Computed values

Experiment gives undoped GaN (wurtzite, P63mc) a band gap of 3.44 eV (300 K). Re substituting for Ga in wurtzite GaN (P63mc) (4.17% Re) was studied in HSE06, where its calculated widest band gap in the vicinity of the Fermi level equals 2.457 eV and its calculated electronic gap between occupied and empty levels equals 0.759 eV. Within PBEsol, La₄MnOSe₆ (P6₃mc, hexagonal) is found to have an E_form of -2.00 eV atom⁻¹. Within LDA, a neutral Te vacancy in a sheet of SiBiTe3 (30-atom cell, from the pure elements) (remark: doubtful: it includes the strain energy of another functional's geometry) is found to have a formation energy of 1.66 eV. Within PBEsol+SOC, the (100) surface plane of Ga₈Al₃ (C2/m, monoclinic) (4.3 Å slab) (remark: doubtful) is found to have a N(E) within ~0.2 eV of EF of 0.480 states/eV per atom.